1. rhombohedral Sb2SeTe2 [R3m, #160], sheet, 2-layer: PBE+D3(BJ) nearest-neighbor distance averaged over all atoms 2.946 Å, vertical height h between the lowest and highest atoms 17.03 Å, mean interlayer d-spacing 9.783 Å
2. orthorhombic TiSiO4 (100) [Cmmm, #65], film 12.6 angstroms in thickness: DFT (r2SCAN) (remark: doubtful: it includes the strain energy of another functional's geometry) surface energy 0.87 J m⁻²